Computed values

Task: estimate the scalar-relativistic Hartree-Fock result for an isolated neutral Be–Cr atom pair (lowest-energy state found, zero impact parameter, as a function of c.m. collision energy) (remark: not checked against measurements).
Answer: minimum approach distance at an energy of 1 eV 1.985 Å, minimum approach distance at an energy of 3 eV 1.684 Å, minimum approach distance at an energy of 10 eV 1.259 Å, minimum approach distance at an energy of 30 eV 0.931 Å, minimum approach distance at an energy of 100 eV 0.677 Å and minimum approach distance at an energy of 300 eV 0.4642 Å

Q: What does scalar-relativistic ωB97M-V give for an isolated neutral Si–K atom pair (lowest-energy state found, zero impact parameter, as a function of c.m. collision energy) (remark: not checked against measurements)?
A: The minimum approach distance at an energy of 1 eV is 2.135 Å, the minimum approach distance at an energy of 3 eV is 1.888 Å, the minimum approach distance at an energy of 10 eV is 1.537 Å, the minimum approach distance at an energy of 30 eV is 1.247 Å, the minimum approach distance at an energy of 100 eV is 0.952 Å and the minimum approach distance at an energy of 300 eV is 0.660 Å.

Task: estimate the scalar-relativistic CCSD(T) result for an isolated neutral Br–Lu atom pair (lowest-energy state found, zero impact parameter, as a function of c.m. collision energy) (remark: not checked against measurements).
Answer: minimum approach distance at an energy of 1 eV 1.874 Å, minimum approach distance at an energy of 3 eV 1.812 Å, minimum approach distance at an energy of 10 eV 1.664 Å, minimum approach distance at an energy of 30 eV 1.448 Å, minimum approach distance at an energy of 300 eV 0.912 Å and minimum approach distance at an energy of 1000 eV 0.673 Å

Q: What does scalar-relativistic MP2 give for an isolated neutral P–Mo atom pair (lowest-energy state found, zero impact parameter, as a function of c.m. collision energy) (remark: not checked against measurements)?
A: The minimum approach distance at an energy of 1 eV is 1.670 Å, the minimum approach distance at an energy of 3 eV is 1.610 Å, the minimum approach distance at an energy of 10 eV is 1.471 Å, the minimum approach distance at an energy of 30 eV is 1.274 Å, the minimum approach distance at an energy of 300 eV is 0.775 Å and the minimum approach distance at an energy of 1000 eV is 0.529 Å.

Task: estimate the scalar-relativistic LDA result for an isolated pair of neutral I and Re atoms (lowest electronic state found, head-on collision, by centre-of-mass energy) (remark: not checked against measurements; lacks spin-orbit coupling, which matters here).
Answer: minimum approach distance at an energy of 1 eV 1.967 Å, minimum approach distance at an energy of 3 eV 1.897 Å, minimum approach distance at an energy of 10 eV 1.747 Å, minimum approach distance at an energy of 30 eV 1.538 Å and minimum approach distance at an energy of 100 eV 1.265 Å

Q: What does scalar-relativistic ωB97M-V give for an isolated pair of neutral C and Ta atoms (lowest electronic state found, head-on collision, by centre-of-mass energy) (remark: not checked against measurements; lacks spin-orbit coupling, which matters here)?
A: The minimum approach distance at an energy of 1 eV is 1.338 Å, the minimum approach distance at an energy of 3 eV is 1.296 Å, the minimum approach distance at an energy of 10 eV is 1.196 Å, the minimum approach distance at an energy of 30 eV is 1.045 Å and the minimum approach distance at an energy of 100 eV is 0.835 Å.

Q: What does scalar-relativistic MP2 give for an isolated neutral Li–Ni atom pair (lowest-energy state found, zero impact parameter, as a function of c.m. collision energy) (remark: not checked against measurements)?
A: The minimum approach distance at an energy of 1 eV is 1.463 Å, the minimum approach distance at an energy of 30 eV is 0.817 Å, the minimum approach distance at an energy of 100 eV is 0.605 Å, the minimum approach distance at an energy of 300 eV is 0.4173 Å, the minimum approach distance at an energy of 1000 eV is 0.2612 Å and the minimum approach distance at an energy of 3000 eV is 0.1532 Å.

Task: estimate the scalar-relativistic r2SCAN result for an isolated neutral Be–Sb atom pair (lowest-energy state found, zero impact parameter, as a function of c.m. collision energy) (remark: not checked against measurements).
Answer: minimum approach distance at an energy of 1 eV 1.748 Å, minimum approach distance at an energy of 3 eV 1.622 Å, minimum approach distance at an energy of 10 eV 1.387 Å, minimum approach distance at an energy of 30 eV 1.099 Å, minimum approach distance at an energy of 100 eV 0.809 Å and minimum approach distance at an energy of 300 eV 0.587 Å

Q: What does scalar-relativistic Hartree-Fock give for an isolated neutral S–Sc atom pair (lowest-energy state found, zero impact parameter, as a function of c.m. collision energy) (remark: not checked against measurements)?
A: The minimum approach distance at an energy of 1000 eV is 0.4539 Å and the minimum approach distance at an energy of 3000 eV is 0.2954 Å.

Q: What does scalar-relativistic ωB97M-V give for an isolated pair of neutral Si and Mo atoms (lowest electronic state found, head-on collision, by centre-of-mass energy) (remark: not checked against measurements)?
A: The minimum approach distance at an energy of 1000 eV is 0.520 Å and the minimum approach distance at an energy of 3000 eV is 0.3488 Å.

Q: What does scalar-relativistic ωB97M-V give for an isolated neutral Y–Pt atom pair (lowest-energy state found, zero impact parameter, as a function of c.m. collision energy) (remark: not checked against measurements)?
A: The minimum approach distance at an energy of 300 eV is 0.953 Å, the minimum approach distance at an energy of 1000 eV is 0.716 Å and the minimum approach distance at an energy of 3000 eV is 0.524 Å.

Task: estimate the scalar-relativistic MP2 result for an isolated neutral Nb–Tc atom pair (lowest-energy state found, zero impact parameter, as a function of c.m. collision energy) (remark: not checked against measurements; less sure, as one determinant describes the pair poorly).
Answer: minimum approach distance at an energy of 30 eV 1.297 Å and minimum approach distance at an energy of 100 eV 1.102 Å

Task: estimate the scalar-relativistic ωB97M-V result for an isolated neutral Na–Mo atom pair (lowest-energy state found, zero impact parameter, as a function of c.m. collision energy) (remark: not checked against measurements).
Answer: minimum approach distance at an energy of 1000 eV 0.4889 Å and minimum approach distance at an energy of 3000 eV 0.3199 Å

Task: estimate the scalar-relativistic Hartree-Fock result for an isolated neutral Cs–Lu atom pair (lowest-energy state found, zero impact parameter, as a function of c.m. collision energy) (remark: not checked against measurements).
Answer: minimum approach distance at an energy of 1 eV 2.823 Å, minimum approach distance at an energy of 3 eV 2.465 Å, minimum approach distance at an energy of 10 eV 2.045 Å, minimum approach distance at an energy of 30 eV 1.670 Å, minimum approach distance at an energy of 100 eV 1.302 Å and minimum approach distance at an energy of 300 eV 1.010 Å

Task: estimate the scalar-relativistic MP2 result for an isolated pair of neutral Fe and Ga atoms (lowest electronic state found, head-on collision, by centre-of-mass energy) (remark: not checked against measurements; less sure, as one determinant describes the pair poorly).
Answer: minimum approach distance at an energy of 3 eV 1.748 Å

Q: What does scalar-relativistic r2SCAN give for an isolated neutral Cl–Bi atom pair (lowest-energy state found, zero impact parameter, as a function of c.m. collision energy) (remark: not checked against measurements; lacks spin-orbit coupling, which matters here)?
A: The minimum approach distance at an energy of 1 eV is 1.898 Å, the minimum approach distance at an energy of 3 eV is 1.823 Å, the minimum approach distance at an energy of 10 eV is 1.659 Å, the minimum approach distance at an energy of 30 eV is 1.439 Å and the minimum approach distance at an energy of 100 eV is 1.144 Å.

Task: estimate the scalar-relativistic ωB97M-V result for an isolated neutral Cs–La atom pair (lowest-energy state found, zero impact parameter, as a function of c.m. collision energy) (remark: not checked against measurements).
Answer: minimum approach distance at an energy of 1 eV 2.587 Å, minimum approach distance at an energy of 3 eV 2.366 Å, minimum approach distance at an energy of 10 eV 2.058 Å, minimum approach distance at an energy of 30 eV 1.736 Å, minimum approach distance at an energy of 100 eV 1.371 Å and minimum approach distance at an energy of 300 eV 1.040 Å

Task: estimate the scalar-relativistic PBE0 result for an isolated pair of neutral B and P atoms (lowest electronic state found, head-on collision, by centre-of-mass energy) (remark: not checked against measurements).
Answer: minimum approach distance at an energy of 1 eV 1.312 Å, minimum approach distance at an energy of 3 eV 1.253 Å, minimum approach distance at an energy of 10 eV 1.124 Å, minimum approach distance at an energy of 30 eV 0.931 Å, minimum approach distance at an energy of 100 eV 0.657 Å and minimum approach distance at an energy of 300 eV 0.4523 Å

Task: estimate the scalar-relativistic PBE0 result for an isolated pair of neutral Cu and Sb atoms (lowest electronic state found, head-on collision, by centre-of-mass energy) (remark: not checked against measurements).
Answer: minimum approach distance at an energy of 1000 eV 0.628 Å and minimum approach distance at an energy of 3000 eV 0.4533 Å

Q: What does scalar-relativistic PBE0 give for an isolated neutral Ne–Ca atom pair (lowest-energy state found, zero impact parameter, as a function of c.m. collision energy) (remark: not checked against measurements)?
A: The minimum approach distance at an energy of 1 eV is 1.986 Å, the minimum approach distance at an energy of 3 eV is 1.694 Å, the minimum approach distance at an energy of 10 eV is 1.408 Å, the minimum approach distance at an energy of 30 eV is 1.134 Å, the minimum approach distance at an energy of 100 eV is 0.815 Å and the minimum approach distance at an energy of 300 eV is 0.593 Å.

Q: What does scalar-relativistic MP2 give for an isolated neutral Cl–Zr atom pair (lowest-energy state found, zero impact parameter, as a function of c.m. collision energy) (remark: not checked against measurements; less sure, as one determinant describes the pair poorly)?
A: The minimum approach distance at an energy of 1 eV is 1.726 Å and the minimum approach distance at an energy of 3 eV is 1.666 Å.

Task: estimate the scalar-relativistic CCSD(T) result for an isolated neutral Y–W atom pair (lowest-energy state found, zero impact parameter, as a function of c.m. collision energy) (remark: not checked against measurements; lacks spin-orbit coupling, which matters here; less sure, as one determinant describes the pair poorly).
Answer: minimum approach distance at an energy of 1 eV 1.859 Å

Q: What does scalar-relativistic LDA give for an isolated pair of neutral Cu and Se atoms (lowest electronic state found, head-on collision, by centre-of-mass energy) (remark: not checked against measurements)?
A: The minimum approach distance at an energy of 1000 eV is 0.573 Å and the minimum approach distance at an energy of 3000 eV is 0.3995 Å.

Q: What does scalar-relativistic r2SCAN give for an isolated neutral P–K atom pair (lowest-energy state found, zero impact parameter, as a function of c.m. collision energy) (remark: not checked against measurements)?
A: The minimum approach distance at an energy of 1000 eV is 0.4372 Å and the minimum approach distance at an energy of 3000 eV is 0.2761 Å.